We ran GGA-PBEsol on a (010) slab of RuNiGeSi in Pmn21 (5.5 Å thin film) and found that its surface energy is 2.45 J/m².
When the (001) surface of Na3SbS4 in I-43m (10.7 Å film) is calculated with GGA-PBEsol, the surface energy is 0.27 J/m².
We ran PET-OMat-S (machine-learned potential) on a (010) slab of TiVSi4 (titanium vanadium silicide) in Amm2 (5.2 Å thin film) and found that its surface energy is 1.92 J/m².
We ran GGA-PBE on a (10-11) slab of Ni-Cu compound Ni2Cu3 in R-3m (4.3 Å thin film) (remark: doubtful: it includes the strain energy of another functional's geometry) and found that its surface energy is 1.91 J/m².
When the (001) surface of FePtSi2 in P21 (4.7 Å film) is calculated with SCAN (remark: doubtful: it includes the strain energy of another functional's geometry), the surface energy is 1.16 J/m².
We ran PET-OMat-S (machine-learned potential) on a (100) slab of Sc2In2AlN5 (scandium indium aluminum nitride) in C2/m (4.6 Å thin film) and found that its surface energy is 2.14 J/m².
When a (001) slab of IrGe (iridium germanide) in Pnma (9.4 Å thin film) is calculated with r²SCAN, the surface energy is 1.64 J/m².
When a (110) slab of Ru-Cu-Al compound RuCuAl2 in P4/mmm (8.6 Å thin film) is calculated with GGA-PBEsol, the surface energy is 1.85 J/m².
We ran LDA+U on a (010) slab of TiGeO4 in Cmmm (12.9 Å thin film) (remark: doubtful: it includes the strain energy of another functional's geometry) and found that its surface energy is 1.37 J/m².
When the (010) surface of SiGe2N4 in P21/m (4.5 Å film) is calculated with GGA-PBEsol, the surface energy is 2.48 J/m².
We ran GGA-PBEsol on a (100) slab of MoWSi4 (molybdenum tungsten silicide) in Cmmm (6.8 Å thin film) and found that its surface energy is 2.48 J/m².
We ran GGA-PBE on the (100) surface of VTaSe4 in Cmmm (8.7 Å film) and found that its surface energy is 0.21 J/m².
When a (100) slab of Ni2InSb (nickel indium antimonide) in Pmn21 (3.8 Å thin film) is calculated with GGA-PBEsol, the surface energy is 1.11 J/m².
When a (100) slab of Ag-Ni-Sn compound Ag2NiSn in Pmn21 (4.6 Å thin film) is calculated with vdW-DF-C09 (remark: doubtful: it includes the strain energy of another functional's geometry), the surface energy is 1.22 J/m².
When a (110) slab of B2 TaMo (18.1 Å thin film) is calculated with GGA-PBEsol, the surface energy is 2.95 J/m².
When a (11-20) slab of Mg-Pb compound MgPb2 in P-6m2 (5.2 Å thin film) is calculated with PET-OMAD-S (machine-learned potential), the surface energy is 0.41 J/m².
When a (110) slab of NbC (niobium carbide) in F-43m (6.8 Å thin film) is calculated with GGA-PBE, the surface energy is 1.91 J/m². When NbC (Fm-3m) is measured, the mean surface energy is 2.35 J/m².
When a (11-20) slab of Ru-Rh compound RuRh in R-3m (5.3 Å thin film) is calculated with PET-OMat-S (machine-learned potential), the surface energy is 2.62 J/m².
We ran MACE-MPA-0 (machine-learned potential) on a (100) slab of LaScTe (lanthanum scandium telluride) in P4/nmm (4.4 Å thin film) and found that its surface energy is 0.80 J/m².
We ran PET-MAD-S 1.6+D3(BJ) (machine-learned potential) on the (110) surface of zinc-blende GaP in F-43m (15.4 Å film) and found that its surface energy is 1.05 J/m². In the lab, the (110) surface of GaP (F-43m) shows a surface energy of 0.94 J/m² ((110) face, fracture energy, fracture experiments).
When a (110) slab of Li2CuGe (lithium copper germanide) in F-43m (8.5 Å thin film) is calculated with revPBE+D3(BJ) (remark: doubtful: it includes the strain energy of another functional's geometry), the surface energy is 1.68 J/m².
When the (001) surface of cerussite (PbCO3) in Pnma (4.3 Å film) is calculated with PET-MAD-S 1.6 (machine-learned potential), the surface energy is 0.32 J/m².
We ran GGA-PBE on a (10-10) slab of WN (tungsten nitride) in P63mc (5.0 Å thin film) (remark: doubtful: it includes the strain energy of another functional's geometry) and found that its surface energy is 1.06 J/m².
When the (001) surface of stishovite (SiO2) in P42/mnm (9.4 Å film) is calculated with LAK (remark: doubtful: it includes the strain energy of another functional's geometry), the surface energy is 2.86 J/m². Experiment gives SiO2 (phase not stated) a mean surface energy of 0.3 J/m².